Calculated properties

Q: What does r2SCAN on r2SCAN+rVV10 geometries give for a surface O atom (bonded to H and Ga, and to Sn of the adsorbate; 0.8 Å below the adsorbate-free surface's top heavy atom) beside reacted Sn(NMe2)4 (turned into C8H25N4Sn (with H from the slab, on Ga and O)) on amorphous InGaZnO4 with 6.9 OH groups/nm² (surface coverage 0.86 nm⁻²) (remark: one small patch, and a learned potential made the glass; the surface is metastable, as it has a lower form; other products may be lower)?
A: The initial-state Bader charge of O (no core hole) is -1.29 e and the Bader charge of O with the core hole (hole charge included) is -0.87 e.

Q: What does r²SCAN give for H at an interstitial site in Al3Ni2 (#164) (at 1 bar H2, assuming no compound formation) (remark: not checked against measurements)?
A: The log₁₀ solubility of H (H/host atomic ratio) at 100 °C is -8.5, the log₁₀ solubility of H (H/host atomic ratio) at 400 °C is -6.2 and the log₁₀ solubility of H (H/host atomic ratio) at 800 °C is -5.1.

Task: estimate the transition-state theory on HSE06-D3(BJ)//r2SCAN+rVV10 result for the reaction MoO2Cl* + H2 → MoHOCl(OH)* on (0001)-oriented AlN (uppermost Al sites ¾ NH2, ¼ NH3) with N-bound MoO2Cl left by HCl elimination between MoO2Cl2 and a surface N-H group (in-plane cell area 1.00 nm², pressure of the gas 10 Pa) (remark: not checked against measurements; the polar slab has an unscreened field; the precursor's own reaction is doubtful; the reference surface relaxed to a lower form; with estimated vibrations).
Answer: decadic logarithm of the rate coefficient in s⁻¹ for reaction out of the adsorbed state at 250 °C -6.0

Q: What does r2SCAN ΔSCF give for In on Ga's site next to a vacancy of N in wurtzite GaN (P63mc) (charge +1, atom: Ga with 3 N at 1.92 to 1.93 Å, 2.0 Å from the defect) (remark: such values missed their lab check, which had only other elements)?
A: The Ga 2p core-level binding energy shift from the defect-free crystal is 0.75 eV, the initial-state Ga 2p binding-energy shift with respect to the pristine crystal is 1.09 eV and the final-state contribution to the Ga 2p core-level shift relative to the perfect crystal is -0.34 eV.

Task: estimate the transition-state theory on rev-vdW-DF2//r2SCAN+rVV10 result for the reaction O-AlEt2* → O-Al(CH2CH2)* + C2H6 (hydrogen transfer between ligands; following O-H* + AlEt3 → O-AlEt2* + C2H6; the grafted Al is bonded to one O and one OH of the surface) on low-cristobalite SiO2(101) with 4.9 single silanol groups per square nanometre (surface supercell of 1.63 nm²) (remark: not checked against measurements; a lower path may exist).
Answer: common logarithm of the reaction rate constant over the barrier (s⁻¹) at T = 100 °C -25.1, common logarithm of the reaction rate constant over the barrier (s⁻¹) at T = 200 °C -17.0, common logarithm of the reaction rate constant over the barrier (s⁻¹) at T = 300 °C -11.8 and common logarithm of the reaction rate constant over the barrier (s⁻¹) at T = 400 °C -8.1

Task: estimate the LAK on r2SCAN geometries result for a Zn atom (bonded to 4 O; 3.13 Å from the defect) at interstitial H (charge -1; as H on metal; nearest metals Ga at 1.6 Å, Ga at 2.2 Å, Ga at 3.0 Å, Zn at 3.1 Å and Zn at 3.3 Å) in amorphous GaZnO_x (Ga/Zn = 1/1) (remark: such values missed their lab check; a learned potential made the glass; usually not the lowest form at this charge).
Answer: zinc-67 quadrupolar coupling C_Q -12.5 MHz

Task: estimate the r2SCAN + T-matrix and Boltzmann transport result for P at an interstitial site in germanium (defect charge +1, conc. 1E20 cm-3, temp. 300 K, relaxation-time approx., w/o free-carrier scattering) (remark: this method missed its lab check on dopants that give free carriers).
Answer: phonon frequency at 50% thermal conductivity accumulation 2.3 THz and MFP below which phonons contribute 50% of the lattice thermal conductivity 52 nm

Task: estimate the r²SCAN result for Er substituting for Si in ordered Ge0.25Si0.75 (#115) (at the 2g position of the ordered alloy, a site surrounded by 2 Si and 2 Ge atoms at 2.38 Å on average).
Answer: non-4f unpaired-electron count for net charge +1 0.0, non-4f unpaired-electron count for net charge 0 1 and non-4f unpaired-electron count for net charge -1 0.0

Task: estimate the transition-state theory on CCSD(T)//PBE0-D3(BJ) result for the gas-phase reaction Be(NEt2)2 → BeH(NEt2) + EtN=CHMe (remark: not checked against measurements; the saddle lies below the separated products).
Answer: log10 k_uni (s⁻¹) in the high-pressure limit at 200 °C -5.4, log10 k_uni (s⁻¹) in the high-pressure limit at 300 °C -2.2 and log10 k_uni (s⁻¹) in the high-pressure limit at 400 °C 0.1

Q: What does r²SCAN give for interstitial oxygen near the interface between amorphous Al2O3 and the underlying amorphous InGa3Zn2O8 (0.9 Å into the amorphous InGa3Zn2O8 from interface 2, bonded to 1 Al + 1 In + 1 O at charge +2, bonded to 1 Ga + 1 In + 1 Zn at charge -2) (remark: one site in one model; shallow levels aren't counted; includes a wider rearrangement of the stack; the defect moves or rebonds away from this site; its depth differs with its charge)?
A: The stable charge state at the VBM of amorphous InGa3Zn2O8 is 0.00 e and the thermodynamically stable charge state for EF at the a-InGa3Zn2O8 CBM is -2 e.

Q: What does r2SCAN on r2SCAN+rVV10 geometries give for the reaction Si-O + H2O → Si-OH + H-O of one molecule with one Si-O bond in Si28B6P4O75 model of BPSG with three B and two P for every 14 Si (attack on the Si of an SiO4 unit at one 1.62 Å bond chosen for a low saddle point, leaving O shared by 2 Si with a bridging angle of 144°) (remark: the same calculation in r2SCAN+rVV10 missed its lab check on reaction energies; the glass is a bond-switching model)?
A: The energy of reaction from the separated gas molecule and glass, negative when energetically favored is -0.24 eV.

Task: estimate the HSE06-D3(BJ)//r2SCAN+rVV10 result for the etch step (*Si)Si(OH)3 + HCl(g) → *SiH + SiCl(OH)3(g) (HCl breaking the last Si-Si back bond) on Si(111), with one H on each top Si atom (1.15 nm² cell) (remark: not checked against measurements).
Answer: adsorption energy of the pre-reaction complex (negative if exothermic) -0.40 eV, ΣE(isolated products) − ΣE(isolated reactants) -0.58 eV, energy of the adsorbed products relative to the separated reactants -0.94 eV and desorption energy of the gas-phase product 0.36 eV

Task: estimate the HSE06-D3(BJ)//r2SCAN+rVV10 result for gaseous InFCl2 (remark: only r2SCAN+rVV10 has a lab check's verdict).
Answer: dimerisation energy per dimer formed, with bound dimers negative -1.95 eV

Task: estimate the r2SCAN+rVV10 result for adsorbed WF6 on clean MgO(100) (intact molecule, surface coverage 0.71 nm^-2) (remark: not checked against measurements; a bond of the surface opens).
Answer: ΔE_ads (negative means binding) -2.30 eV

Task: estimate the r2SCAN+rVV10 result for a C atom (bonded to 3 H and C; C-C 1.55 Å; one of 3 alike) of intact adsorbed W(NtBu)2(NMe2)2 on bare α-Al2O3(0001) (coverage 0.73 per nm²).
Answer: interatomic distance between bonded C and H atoms 1.09 Å and height above the topmost non-hydrogen atom of the adsorbate-free surface 5.8 Å

Task: estimate the scalar-relativistic PBE0 result for an isolated pair of neutral Ca and Cr atoms (lowest electronic state found, relative to the separate atoms) (remark: not checked against measurements).
Answer: E_int at R = 1.8 Å 3.380 eV, E_int at R = 2 Å 2.113 eV, E_int at R = 2.2 Å 1.134 eV, E_int at R = 2.4 Å 0.356 eV and E_int at R = 2.6 Å -0.114 eV

Q: What does rev-vdW-DF2 give for gaseous Al2(NEt2)2(tBu)Cl3 (from the crystal with space group P21/c, 4 formula units per primitive cell, hypothetical packing copied from the Ga analogue)?
A: The μ is 2.83 D, the average Al-Cl bond distance is 2.138 Å, the average Al-C bond distance is 2.002 Å and the average Al-N bond distance is 1.971 Å.

Q: What does r²SCAN give for an isolated [110] nanowire with a diameter of 0.49 nm, made of AlIr (#221) (6 atoms per unit cell, composition Al3Ir3, T = 300 K, transport along the wire axis) (remark: not checked against measurements; magnetic here, unlike the bulk, perhaps spuriously; functionals differ widely on its moments; its moments gain little, and may vanish with more k-points; very sensitive to the Fermi level)?
A: The ballistic conductance at E − EF = -0.2 eV is 2.57 G₀, the ballistic conductance at E − EF = -0.1 eV is 2.45 G₀, the ballistic conductance at E − EF = +0.1 eV is 1.80 G₀ and the ballistic conductance at E − EF = +0.2 eV is 2.80 G₀.

Q: What does RPBE ΔSCF on r2SCAN+rVV10 geometries give for a Si atom (in SiH2; bonded to 2 H, and to 4 Mo of the surface) of the adsorbed product of the step SiH2Cl* → SiH2* + Cl* (earlier: SiH2Cl2 dissociates at its bond to Cl) on bare Mo(110) (coverage 0.89 per nm²) (remark: its lab check passed, but had no case like this; the product may have lower forms)?
A: The BE(Si 2p3/2) relative to the Fermi edge with single-line experimental calibration is 99.20 eV.

Task: estimate the HSE06 result for interstitial-type H defect near the interface of a monoclinic ZrO2(001) layer on non-crystalline SiO2 (6.3 Å from interface 1 in a-SiO2, bonded to 1 O for q = +1 and to 1 Si for q = -1) (remark: one site in one model; a metastable level; its depth differs with its charge; this method missed its lab check).
Answer: Fermi level above the monoclinic ZrO2 VBM at which charge states 0 and -1 have equal formation energy 3.33 eV, (0/-1) CTL below the CBM of m-ZrO2 1.88 eV, 0/-1 trap level above the valence band edge of amorphous SiO2 3.89 eV and E_CBM(a-SiO2) − ε(0/-1) 3.59 eV

Q: What does HSE06 give for a Si vacancy near the interface of SiO2 on the polar faces of 4H-SiC (0.7 Å into the 4H-SiC from interface 1, the Si face, (0001), of 4H-SiC against SiO2, at a site bonded to 3 C + 1 O) (remark: one site in one model; the defect moves or rebonds away from this site; this method missed its lab check)?
A: The C-13 isotropic hyperfine constant (A_iso) on the maximum-spin atom, charge state +1 is 109.9 MHz.

Q: What does RPBE//rev-vdW-DF2 give for MoOCl4/β-Mo2N(001) (mixed Mo/N termination) (remark: the same calculation in rev-vdW-DF2 missed its lab check; some starts fell apart, so it may be short-lived)?
A: The binding energy to the surface (negative if bound) is -4.34 eV and the ΔEf [Mo(s), HCl(g), H2O(g), H2(g) reference] is -5.02 eV.

Task: estimate the HSE06 on r2SCAN geometries result for an O atom (bonded to 2 In and 2 Zn; 2.84 Å from the defect) at an O vacancy holding two H (charge +2; as one H on metal and a hydroxyl; the missing O was bonded to 2 In and 1 Zn; nearest metals Zn at 1.9 Å, In at 2.0 Å, In at 2.3 Å, In at 3.2 Å and In at 3.4 Å) in amorphous InZnO_x (In/Zn = 1/1) (remark: such values missed their lab check; a learned potential made the glass; the sign means little, as η is near 1).
Answer: C_Q(¹⁷O) 1.75 MHz

Q: What does RPBE//r2SCAN+rVV10 give for the ligand transfer F* + SiCl4 → Cl* + SiFCl3, which hands Cl to a top Al atom (originally bonded to 6 F; already with 1 Cl in place of as many F) on α-AlF3(01-12) at its sixfold site (1.92 nm² cell) (remark: r2SCAN+rVV10 missed its lab check on barriers; the product has a lower form)?
A: The effective barrier including desorption, defined as the largest rise from any state to a later state is 2.46 eV.

Task: estimate the LC-ωPBE-D3(BJ)/SMD//B3LYP-D4 with no outer waters result for the aqueous conversion of [VF(H2O)5]²⁺ (octahedral, triplet) to [VF(H2O)6]²⁺ (capped trigonal prismatic, triplet) (water gained or lost referenced to the liquid) (remark: not checked against measurements).
Answer: standard ΔG at 25 °C 44.2 kJ mol⁻¹

Task: estimate the DLPNO-CCSD(T)/CBS//B3LYP-D4 plus ωB97M-V/SMD solvation result for Si–O bond cleavage by HF in the low-k organosilicate cluster model Si(CH3)(OH)2-OH in aqueous solution (microsolvated by 3 extra waters, 1 mol/L etchant, associative route, not the most favorable path found) (remark: this method missed its lab check).
Answer: overall free-energy barrier ΔG‡ (25 °C, largest climb from the reactants or any earlier minimum) 84.6 kJ mol⁻¹

Q: What does r²SCAN give for Nb on Cu's site in Cu (Fm-3m) (remark: the same calculation in PBEsol missed its lab check)?
A: The isotropic elastic dipole (positive for lattice expansion) is 8.3 eV.

Q: What does ωB97X-D3(BJ) give for the transition state of the gas-phase protolysis WH2Cp2 + HI → WH2CpI + CpH (along the singlet reaction coordinate)?
A: The bond-forming H···C distance is 1.14 Å and the Mayer bond order of the incipient H···C bond is 0.80.

Q: What does ωB97M-V/SMD//B3LYP-D4 give for the aqueous cleavage of the Si-Si bond of Si(OH)2-Si on an edge of a ten-atom cage cut from silicon and capped with H, as on a (100) face (a cluster model of silicon) by OH⁻ (3 further explicit waters, etchant at 1 mol/L, associative path) (remark: this method missed its lab check)?
A: The electronic energy of the exit-channel complex relative to the separated-reactant asymptote is -175.5 kJ mol⁻¹.

Task: estimate the rev-vdW-DF2 result for the surface dissociation step CH3CHCH2* + * → CH3CHCH* + H* on Co/Si-terminated CoSi2(110) (remark: not checked against measurements).
Answer: reaction energy E_rxn, non-interacting separate adsorbates 0.18 eV

Task: estimate the rev-vdW-DF2 result for the reaction TiCp(NH)Cl* → TiCpNCl* + H* on N/Ti-terminated TiN(100).
Answer: TS N···H distance (bond cleavage) 1.39 Å, ν_imag of the transition state (magnitude, slab frozen) 1358 cm⁻¹, transition-state net Bader charge of the adsorbate -0.34 e and ZPE difference between transition state and initial state -0.13 eV

Task: estimate the rev-vdW-DF2 on r2SCAN+rVV10 geometries result for the reaction Si-Si + HF → Si-F + H-Si of one molecule with one Si-Si bond in amorphous SiO_x network with stoichiometry x = 1.5 (represented by Si44O66) (site-averaged over 3 representative bonds) (remark: the same calculation in r2SCAN+rVV10 missed its lab check on reaction energies; the glass is a bond-switching model).
Answer: energy of reaction from the separated gas molecule and glass, negative when energetically favored -0.56 eV